Simulation summary

* Cu2O (Pn-3m), Cl on O's site next to Mg on Cu's site: HSE06 (remark: Cl_O–Mg_Cu(0) can rearrange into a lower defect; Cl_O–Mg_Cu can rearrange into a lower defect; the host may rearrange around Cl_O(-1)) E_bind (energy released on pairing) for Cl_{O}′ + Mg_{Cu}• → (Cl_{O}–Mg_{Cu})× 0.91 eV
* tetragonal SrS₃ (strontium trisulfide) (P-42₁m, no. 113), Sr-site vacancy (VSr), at the chemical potential limit most favorable to the defect: r²SCAN with HSE06 band edges (remark: further charges may be stable) defect formation energy at mid-gap 0.43 eV
* triclinic LuMoO₄Br (P-1, no. 2), (001) surface plane, top layer O, then Br and Mo, from the bulk band edges: HSE06 ionization potential 8.41 eV
* monoclinic La₄N₂Se₃ (C2/c, no. 15), (110) surface plane, top layer LaN, then Se, from the bulk band edges: HSE06 ionization potential 4.70 eV